Simulation summary

1. CuHgSeCl (Pbam): HSE06 calculated least direct gap 1.87 eV
2. SrTc2O8 (P-3m1): PBE density 2.73 g/cm³, cohesive energy 5.56 eV/atom
3. cubic perovskite RbPaO3: r2SCAN volume 16.8 Å³ per atom
4. Li2GeC3I4 (P-3m1): r2SCAN+rVV10 net moment 0.00 μB per atom